First-principles data

Q: What does r2SCAN+rVV10 give for a Cu self-adatom on Cu(111) with 25 at.% Bi in the outermost layer (remark: the added element's arrangement is assumed)?
A: The distance to the nearest Cu atom (at its lowest site) is 2.39 Å, the height above the clean surface's outermost atom (at its lowest site) is 0.81 Å, the Bader charge (at its lowest site) is 0.03 e and the magnitude of its Hirshfeld spin moment (at its lowest site) is 0.00 μB.